{"compound": "Np₂S₆Tl₃V", "space_group": "C2/m, no. 12", "method": "r2SCAN meta-GGA", "E_f [eV atom⁻¹]": -1.31}
{"compound": "Ga₅Rh₂Sr", "space_group": "Immm, no. 71", "method": "r2SCAN meta-GGA", "real part ε1 of the complex permittivity for 633 nm light": -7.6, "dielectric loss factor ε″ at 633 nm wavelength": 17}
{"compound": "FePO4·H2O", "space_group": "C2/c", "method": "r²SCAN+U", "net magnetization [μ_B/atom]": 0.00}
{"compound": "Au₁₂CuPd₃", "space_group": "P4/mmm, no. 123", "method": "r2SCAN meta-GGA", "D(EF) [per eV per atom]": 0.35}
{"compound": "LaPdZn2Al", "space_group": "Imm2", "method": "r2SCAN meta-GGA", "hyperbolic bandwidth [eV]": 0.00, "mean ε2 over 800–2500 nm (interband only, no Drude term)": 45}
{"compound": "Cu₅NbPd₄", "space_group": "P1̄, no. 2", "method": "r2SCAN meta-GGA", "D(EF) [per eV per atom]": 0.46}
{"compound": "CsHMnO₁₀P₃", "space_group": "C2, no. 5", "method": "r²SCAN+U", "m*_DOS (electrons) [m_e]": 1.6, "electron effective density of states (Nc) at 300 K [cm⁻³]": 5.1e+19, "splitting between the lowest CB and the next like-spin CB [eV]": 2.68, "hole effective mass [m_e]": 5.0, "m*_DOS,h [m_e]": 4.5, "valence band effective density of states Nv at 300 K [cm⁻³]": 2.4e+20}
{"compound": "Sr3Pd3Al2", "space_group": "Pnma", "method": "r2SCAN meta-GGA", "PDOS(EF) of strontium 4d orbitals per eV per atom of Sr": 0.35, "PDOS(EF) of palladium 4d orbitals per eV per atom of Pd": 0.11, "PDOS(EF) of aluminum 3p orbitals per eV per atom of Al": 0.53}
{"compound": "MnAlPaO5", "space_group": "C2/c", "method": "r²SCAN+U", "effective mass of electrons at an angle of 7° to the crystallographic c axis [m_e]": 44}
{"compound": "CdH2SCl2", "space_group": "Cmc21", "method": "r²SCAN+SOC", "spin-orbit-induced spin splitting in the valence band [meV]": 3, "magnitude of the conduction-band spin splitting [meV]": 0.00}
{"compound": "Mn₂RhS₄", "space_group": "P4₁22, no. 91", "method": "r2SCAN meta-GGA", "EFG tensor eigenvalue Vzz for Rh [×10²¹ V/m²]": -1.93, "quadrupole asymmetry parameter for rhodium": 0.17}
{"compound": "Ca₂MgTe₄Y", "space_group": "P2/m, no. 10", "method": "r²SCAN+rVV10", "real part ε1 of the complex permittivity for 633 nm light": 5.0, "dielectric loss factor ε″ at 633 nm wavelength": 1.0}
{"compound": "IrNb₁₂Rh₃", "space_group": "Pmmm, no. 47", "method": "r2SCAN meta-GGA", "CIELAB lightness": 85, "a*": -2, "b* (CIELAB color)": 1, "chroma (C*ab)": 2}
{"compound": "spinel CoCr₂O₄", "method": "r²SCAN+U", "m*_DOS (electrons) [m_e]": 2.1, "electron effective density of states (Nc) at 300 K [cm⁻³]": 7.5e+19, "splitting between the lowest CB and the next like-spin CB [eV]": 0.00, "separation between Ec↑ and Ec↓ [eV]": 0.32, "hole effective mass [m_e]": 7.7, "m*_DOS,h [m_e]": 24}
{"compound": "MnNi₃", "space_group": "I4/mmm, no. 139", "method": "r2SCAN meta-GGA", "μ_0M_s [T]": 1.47, "spin polarization at EF [%]": -66, "experiment": "MnNi3 (Cu3Au type, ordered, Pm-3m): saturation magnetisation 1.11 T (annealed near 400 C, low temperature, approximate)"}
{"compound": "C₄La₃Ni", "space_group": "C2/m, no. 12", "method": "r2SCAN meta-GGA", "σ_abs/V for a small spherical nanoparticle in water at λ = 400–700 nm [μm²/μm³]": 26, "σ_abs/V for a small spherical nanoparticle in water at λ = 700–1350 nm [μm²/μm³]": 6.7}
{"compound": "Al₈Sc", "space_group": "I4/mmm, no. 139", "method": "r2SCAN meta-GGA", "hyperbolic bandwidth [eV]": 0.00, "mean ε2 over 800–2500 nm (interband only, no Drude term)": 99}
{"compound": "Fr2LiGa3F12", "space_group": "R-3m", "method": "r2SCAN meta-GGA", "conduction-band effective mass [m_e]": 0.51}
{"compound": "Bi₂Ti₈V", "space_group": "C2/m, no. 12", "method": "r2SCAN meta-GGA", "modulus of the V atomic spin moment with SO coupling [μ_B]": 0.88}
{"compound": "LiVTe2", "space_group": "C2/m", "method": "HSE06 hybrid DFT", "calculated energy band gap [eV]": 0.00}
{"compound": "AuKS₃Zr", "space_group": "P2₁/m, no. 11", "method": "r²SCAN shifted to the HSE06 gap", "refractive index nb at 589 nm": 2.67, "index of refraction at 36° to the a-axis for a wavelength of 589 nm": 2.82, "refractive index (589 nm, 17° from c)": 2.91}
{"compound": "Zr4InC2Bi", "space_group": "P-6m2", "method": "r2SCAN meta-GGA", "n(Zr 4d) per atom summed over filled states": 2.9, "centre of gravity of the occupied Zr 4d states with respect to the Fermi energy [eV]": -2.69, "n(In 5s) per atom summed over filled states": 1.2, "centre of gravity of the occupied In 5s states with respect to the Fermi energy [eV]": -5.26, "n(In 5p) per atom summed over filled states": 2.2, "centre of gravity of the occupied In 5p states with respect to the Fermi energy [eV]": -2.21}
{"compound": "NiO₂Rh", "space_group": "R3̄m, no. 166", "method": "r²SCAN+U", "EFG tensor eigenvalue Vzz for Ni [×10²¹ V/m²]": 1.11, "quadrupole asymmetry parameter for nickel": 0.00, "Ni NQCC (absolute value) [MHz]": 4.36, "frequency of the uppermost Ni NQR line [MHz]": 2.18, "EFG tensor eigenvalue Vzz for Rh [×10²¹ V/m²]": -6.26, "quadrupole asymmetry parameter for rhodium": 0.00}
{"compound": "ordered Zr₀.₂₅Ti₀.₇₅Ni₃", "space_group": "P4/mmm, no. 123", "method": "r2SCAN meta-GGA", "σ_abs/V for a small spherical nanoparticle in water at λ = 400–700 nm [μm²/μm³]": 7.2, "σ_abs/V for a small spherical nanoparticle in water at λ = 700–1350 nm [μm²/μm³]": 1.6}